ωB97X-D3(BJ) run on transition state of the gas-phase insertion Pt(MeCp)(CH3)3 + SiHCl → Pt(SiHClCH3)(MeCp)(CH3)2, singlet path finished: length of the breaking Pt–C bond = 2.10 Å, Mayer bond order of the breaking Pt–C bond = 0.87, length of the forming Pt–Si bond = 2.52 Å, Pt–Si Mayer bond order (forming bond) = 0.56, length of the forming Si–C bond = 2.71 Å, Si–C Mayer bond order (forming bond) = 0.19